O dangling bond (backed by one Si) with Cl in place of the O near the interface of SiO2 on the polar faces of 4H-SiC, 3.3 Å into the amorphous SiO₂ from interface 1, the Si face (0001) of 4H-SiC against SiO₂
functional: HISS
remark: one site in one model; shallow levels aren't counted
stable charge across the gap of 4H-SiC: 0.00 e